Computed values

[DFT-PBEsol] orthorhombic LuCrO₃ (100) surface, 11.0 Å film (remark: not the ground state): valence band maximum below the vacuum level = 4.0 eV
[HSE06@PBE] In₆Te₃Se₂S, 2D sheet (remark: doubtful): valence band maximum below the vacuum level = 6.0 eV
[PBE+D3(BJ)] Al₃BP₄ (010) surface in Cm, 5.6 Å film: valence band maximum below the vacuum level = 5.4 eV
[PBEsol+D3(BJ)] B1 BaS (110) surface, 6.8 Å film: valence band maximum below the vacuum level = 3.5 eV [observed: BaS (cubic, Fm-3m): ionisation energy 4.9 eV (298 K, photoelectric threshold)]
[PW91] Ga3NAs2 in Imm2, (100) surface, 5.6 Å film: valence band maximum below the vacuum level = 5.1 eV
[DFT-PBEsol] GaAlAs₂ (112̄0) surface in P3m1, 8.0 Å film: valence band maximum below the vacuum level = 5.4 eV
[MS2] GeCrTe₃, 2D sheet: valence band maximum below the vacuum level = 5.2 eV
[revTPSS] SiO₂ (100) surface in P2₁, 13.1 Å film: valence band maximum below the vacuum level = 6.5 eV [observed: SiO2 (amorphous): ionisation energy 9.4 eV]
[DFT (LDA)] HfSnO₄ (100) surface in Cmmm, 10.3 Å film: valence band maximum below the vacuum level = 7.6 eV
[PBE+D3(BJ)] Sb4SeTe5 in C2/m, sheet, 1 layer: valence band maximum below the vacuum level = 4.9 eV
[DFT-PBE] HfZrP₂Cl₂ in Pm, 2D sheet, 2 layers (remark: doubtful): valence band maximum below the vacuum level = 6.8 eV
[DFT-PBE] GeSiO₄ (010) surface in Cmmm, 12.4 Å film: valence band maximum below the vacuum level = 7.8 eV
[DFT (LDA)] Pb₂SnSe₂Te (110) surface in I4/mmm, 12.2 Å film: valence band maximum below the vacuum level = 4.1 eV
[HSE06@PBE] ZrSSe in P3m1, 2D sheet, 1 layer (remark: doubtful): valence band maximum below the vacuum level = 6.2 eV
[PBEsol+D3] CuBiSCl2 in Cmcm, (100) surface, 4.0 Å film: valence band maximum below the vacuum level = 6.2 eV
[HSE06@PBE] InAlPAs (112̄0) surface in R3m, 8.2 Å film: valence band maximum below the vacuum level = 5.7 eV
[r²SCAN+D3(BJ)] TiPt₂S₂Se₄ in Cm, 2D sheet, 1 layer (remark: doubtful): valence band maximum below the vacuum level = 5.8 eV
[PBE+D3] Ag₂S (010) surface in Cmcm, 13.9 Å film: valence band maximum below the vacuum level = 5.9 eV
[rev-vdW-DF2] α-SnO in P4/nmm, 2D sheet, 2 layers: valence band maximum below the vacuum level = 4.8 eV [observed: SnO (P4/nmm): ionisation energy 4.65 eV (film, p-type, measured in air, photoelectron spectroscopy in air)]
[PBE0@PBE] GeSiN2O in P21, (100) surface, 19.3 Å film: valence band maximum below the vacuum level = 8.1 eV
[DFT-PBEsol] InGaAl₂N₄ (100) surface in I4̄, 11.4 Å film: valence band maximum below the vacuum level = 4.8 eV
[r²SCAN+D3(BJ)] diamond-cubic Ge (001) surface in Fd3̄m, 12.8 Å film, hydrogen-capped: valence band maximum below the vacuum level = 4.7 eV
[DFT-PBEsol] zinc-blende InSb (110) surface, 6.9 Å film: valence band maximum below the vacuum level = 4.6 eV [observed: ionisation energy 4.77 eV (single crystal, (110) face, 300 K, p-type, 5e14 cm-3, photoelectric emission)]
[PBE0] thortveitite-type Cd₂V₂O₇ (110) surface, 11.1 Å film: valence band maximum below the vacuum level = 8.7 eV
[HSE06@PBE] AlN (001) surface in Fm3̄m, 8.1 Å film: valence band maximum below the vacuum level = 5.6 eV [observed: AlN (P63mc): ionisation energy 9.5 eV (air-exposed epitaxial film, unchanged after sputter and anneal, synchrotron ARUPS)]
[DFT (r2SCAN)] InGa₃As₂Sb₂ (112̄0) surface in P3m1, 8.6 Å film: valence band maximum below the vacuum level = 5.1 eV
[SCAN] MgAl₂H₈ in P3̄m1, 2D sheet, 3 layers: valence band maximum below the vacuum level = 8.1 eV
[PBE+rVV10L] Bi2Te3 in R-3m, sheet, 1 layer: valence band maximum below the vacuum level = 5.4 eV [observed: Bi2Te3 (R-3m): ionisation energy 5.3 eV (photoemission threshold)]
[DFT-PBE] Al₂PSb (112̄0) surface in R3m, 6.2 Å film: valence band maximum below the vacuum level = 5.1 eV
[PBE+U] wolframite-type MnWO₄ (001) surface, 5.0 Å film: valence band maximum below the vacuum level = 6.7 eV
[revPBE+D3(BJ)] MgCd2ZnS4 in P3m1, (11-20) surface, 6.0 Å film: valence band maximum below the vacuum level = 6.0 eV
[LAK] RbYS₂ (112̄0) surface in R3̄m, 6.1 Å film: valence band maximum below the vacuum level = 4.4 eV